## NbTe2Br2 [P-1], +4.5% biaxial strain in the (001) plane
r²SCAN+D3(BJ) results
remark: without LO-TO splitting
top zone-centre optical mode: 260 1/cm

## tetragonal Zr2N [P42/mnm]
r2SCAN meta-GGA results
remark: without LO-TO splitting
top zone-centre optical mode: 541 1/cm

## rhombohedral ordered Sc0.5Al0.5N [R-3m], at p = 10 GPa
DFT (PBEsol) results
remark: without LO-TO splitting
top zone-centre optical mode: 714 1/cm

## hexagonal CuZnAs [P63mc], +2.4% isotropic strain within the (11-20) plane
DFT (PBEsol) results
remark: without LO-TO splitting
top zone-centre optical mode: 225 1/cm

## trigonal CsScS2O8 [P-3m1], with the lattice vectors of RbScS2O8
DFT (PBEsol) results
remark: without LO-TO splitting
top zone-centre optical mode: 1249 1/cm

## orthorhombic Ir2RhAg [Pmm2]
PET-OMat-S (machine-learned potential) results
remark: without LO-TO splitting
top zone-centre optical mode: 204 1/cm

## HfAuAl [P63/mmc]
DFT (PBEsol) results
remark: without LO-TO splitting
top zone-centre optical mode: 327 1/cm

## trigonal ReNb2S2Se4 [P3m1]
rVV10 results
remark: without LO-TO splitting
top zone-centre optical mode: 354 1/cm